Simulation summary

crystal	symmetry	case	method	remark	result
NbIrCo<sub>2</sub>	P4/mmm, tetragonal	-	PBEsol	-	lattice constant a 3.721 Å; lattice constant c 3.661 Å
IrGe<sub>2</sub>	Fm-3m, cubic	Ga at the Ge position, substituted fraction x = 1/16	r2SCAN	-	substitution energy -0.29 eV
Nb3V4Sn2	P-3m1	(11-20) surface, 9.0 Å film	r2SCAN+SOC	doubtful: it includes the strain energy of another functional's geometry	surface energy 2.02 J/m²
HfTi2V2N5	I4/mmm	(110) surface, 8.5 Å film	r2SCAN+SOC	doubtful: it includes the strain energy of another functional's geometry	surface energy 1.30 J/m²